Computed values

crystal & symmetry & case & method & mean electron effective mass [m_e] \\
\hline
orthorhombic ordered W0.5Mo0.5Se2 & Pmma & 2D sheet, 4 layers & optB88-vdW & 0.71 \\
rhombohedral Ge1 Hf1 N8 Si4 & R3m & - & PBE & 0.34 \\
Al2HfMoO8 & Cm & - & r2SCAN & 2.00 \\
orthorhombic Ba1 O6 Sr1 Zr2 & Amm2 & - & mBJ & 0.71 \\